Calculated properties

otherwise H-saturated Si(001)(2×1), reaction PH2C(CH3)3(g) → PHC(CH3)3* + H* (dissociative adsorption) at neighbouring atoms of two dimers in one row (bare Si and bare Si), 2.36 nm² cell by transition-state theory on ωB97M-V//r2SCAN+rVV10 (remark: r2SCAN+rVV10 missed its lab check on barriers) => log10 of the rate constant of crossing the barrier in s⁻¹ (from the adsorbed state, 400 °C) 10.0, log10 of the rate constant of crossing the barrier in s⁻¹ (from the adsorbed state, 600 °C) 10.7, log10 of the rate constant of crossing the barrier in s⁻¹ (from the adsorbed state, 800 °C) 11.1, log10 of the rate constant of crossing the barrier in s⁻¹ (from the adsorbed state, 1000 °C) 11.4